{"compound": "Q³ α-cristobalite SiO2(101) surface (4.9 SiOH nm⁻²)", "system": "band of the O-H stretch of OH bonded to Sn (one mode per cell) at the reacting site after the step Sn-O-H* + HfCl4 → Sn-O-HfCl3* + HCl (earlier: SnCl4 binds at O-H and loses Cl as HCl, then H2O replaces the grafted group's Cl with OH, releasing HCl (three times)), cell area 1.6 nm²", "method": "rev-vdW-DF2", "remark": "the product may have lower forms", "average length of the bonds undergoing the stretching vibration [angstrom]": 0.975}